{"formula": "Zr2NbMoN4", "sg": "Pmm2", "xc": "MS-PBEl", "electronic density of states near the Fermi level (within about 0.2 eV) [states/eV per atom]": 0.429}